First-principles data

Calculations on SnBr2 in Pmn21 with DFT-r2SCAN yield a volume per atom of 35.7 Å³ per atom.
With DFT-r2SCAN, we obtain for trigonal Ti3C2 in P-3m1, no. 164 a ρ of 4.61 g/cm^3, a cohesive energy per atom of 6.70 eV atom⁻¹ and a total density of states (TDOS) at E_F of 0.589 per eV per atom.
Calculations on hexagonal Zr2TiNi9 in P6_3/mmc, no. 194 with DFT-r2SCAN yield a ΔH_f of -0.42 eV atom⁻¹.
Calculations on trigonal Li4Ru5Ge3 in P3m1, no. 156 with DFT-r2SCAN yield a ρ of 8.14 g/cm^3, an energy relative to competing phases of 105 meV/atom, a cohesive energy per atom of 4.29 eV atom⁻¹ and a total density of states (TDOS) at E_F of 0.55 per eV per atom.
With r2SCAN+rVV10, we obtain for rhombohedral Re3S2Br5 in R3, no. 146 a ρ of 5.79 g/cm^3 and a cohesive energy per atom of 4.30 eV atom⁻¹.
With r2SCAN+rVV10, we obtain for rhombohedral Fr4CsAgBi2 in R-3m, no. 166 a ρ of 6.64 g/cm^3 and an energy relative to competing phases of 1 meV/atom.
Calculations on monoclinic Te6ICl2 in Cm, no. 8 with DD-r2SCANH with spin-orbit coupling yield a DD-r²SCANH E_g(min. direct) − E_g(fundamental) of 0.15 eV.
With DFT-r2SCAN, we obtain for Mo2AlC MAX phase a ρ of 7.26 g/cm^3, an energy relative to competing phases of 65 meV/atom, a cohesive energy per atom of 5.79 eV atom⁻¹ and a total density of states (TDOS) at E_F of 0.43 per eV per atom.
With DFT-HSE06, we obtain for rhombohedral RbNaNi2F6 in R32, no. 155 a calculated smallest valence-to-conduction band separation at the same k-point of 6.25 eV.
Calculations on monoclinic ZnHfO2F2 in P2/c, no. 13 with G0W0 from r2SCAN (with r2SCAN's spin-orbit coupling added) yield a minimum vertical band gap from one-shot GW with spin-orbit coupling of 6.95 eV and a calculated offset of the smallest direct gap above the band gap in G0W0 with SOC of 0.26 eV.
Calculations on monoclinic Ba2HgWO6 in C2, no. 5 with HSEsol yield a calculated VBM–CBM gap of 4.71 eV.
With DFT-HSE06, we obtain for KSbO2 in C2/c a net magnetization of 0.00 μB/atom.